W(CO)6 adsorbed on amorphous InGaZnO4 with 6.9 OH per nm², coverage 0.86 per nm², intact by RPBE-D3//r2SCAN+rVV10 (remark: not checked against measurements; one small patch, and a learned potential made the glass; the surface is metastable, as it has a lower form) → adsorption energy (negative if bound) -0.74 eV
a-SiO2 with a surface OH coverage of 4.1 per nm², reaction O-H* + Ru(dmbd)(CO)3 → O-Ru(CO)3(dmbd·H)* (Ru(dmbd)(CO)3 = tricarbonyl(2,3-dimethylbutadiene)ruthenium) at a full inhibitor layer of butylphosphonic acid (bound by BuPO3H2 + OH* → PC4H10O3* + H2O; 3.4 per nm²), 1.45 nm² supercell, gas pressure 10 Pa by transition-state theory on ωB97M-V//r2SCAN+rVV10 (remark: not checked against measurements; from a constrained structure, not a true saddle; one patch of a glass that a learned potential made; the slab has a lower form; with estimated vibrations) → decadic logarithm of the rate coefficient in s⁻¹ for reaction out of the adsorbed state at 250 °C -34.7